Simulation summary

Task: estimate the PET-OMAD-S (machine-learned potential) result for Al$_3$AsSb$_2$ (No. 156) (+1.5% [0001] uniaxial strain).
Answer: isotropic average of the lattice thermal conductivity tensor at 300 K 27.67 W m⁻¹ K⁻¹, 300 K lattice thermal conductivity (LTC) transverse to the c axis 29.26 W m⁻¹ K⁻¹, κ$_L$ along the c axis at 300 K 24.49 W m⁻¹ K⁻¹ and Tr(κ$_L$)/3 at 300 K with zero isotopic mass variance 28.07 W m⁻¹ K⁻¹

Task: estimate the optB88-vdW result for GaAuLi$_2$ (No. 216).
Answer: near-Fermi-level density of states (DOS, window half-width ≈ 0.2 eV) 0.305 states/eV per atom and mean Fermi velocity ⟨v$_F$⟩ 10.09 10⁵ m/s